At the r²SCAN level, Hf₈In₂Al₂N₅ [P3̄m1] shows a D_calc of 11.21 g cm⁻³, a cohesion energy of 6.37 eV/atom and a density of states at the Fermi level of 0.253 per eV per atom.

According to r2SCAN+rVV10, Rb6Mg5Br2Cl14 [I4mm] has a D_calc of 3.03 g cm⁻³, an energy relative to competing phases of 23 meV/atom and a cohesion energy of 3.53 eV/atom.